{"formula": "LiCaN", "sg": "Pnma, no. 62", "xc": "PBEsol", "static dielectric constant": 13}
{"formula": "K4CdP2", "sg": "R-3m, no. 166", "xc": "PBEsol", "remark": "doubtful", "static dielectric constant": 8}
{"formula": "CuAu-ordered GaAlAs2", "sg": "P-4m2", "case": "-1% biaxial strain in the (001) plane", "xc": "PBE", "remark": "doubtful", "static dielectric constant": 14}
{"formula": "InGa2P3", "sg": "I-4m2, no. 119", "case": "uniaxial [100] strain of -3.6%", "xc": "r2SCAN", "static dielectric constant": 12}
{"formula": "ordered ZnS0.5Se0.5", "sg": "P3m1, no. 156", "case": "+3% biaxial (0001) strain at constant perpendicular cell length", "xc": "PBEsol", "static dielectric constant": 10}
{"formula": "demicheleite-(I) (BiSI)", "case": "uniaxial [010] strain of +1.5%", "xc": "PBE+D3(BJ)", "static dielectric constant": 40}
{"formula": "tetragonal PbTiO3", "sg": "P4mm", "xc": "PBEsol", "remark": "doubtful", "static dielectric constant": 75, "measured": "static permittivity = 200 (tetragonal perovskite, 298 K)"}
{"formula": "4H-GeC", "xc": "PBEsol", "static dielectric constant": 11}
{"formula": "LiBiO2", "sg": "P4mm, no. 99", "case": "+4.5% biaxial strain parallel to (100)", "xc": "PBE+D3(BJ)", "static dielectric constant": 19}
{"formula": "Cs2SiF6", "sg": "Fm-3m", "xc": "r2SCAN", "static dielectric constant": 5}
{"formula": "fluorite-type BaCl2", "case": "uniaxial [001] strain of +0.5%", "xc": "PBEsol", "static dielectric constant": 7, "measured": "unstrained BaCl2 (Pnma): static permittivity = 11 (anhydrous)"}
{"formula": "HfZrS3Se", "sg": "P3m1", "xc": "PBE+D3(BJ)", "remark": "doubtful", "static dielectric constant": 39}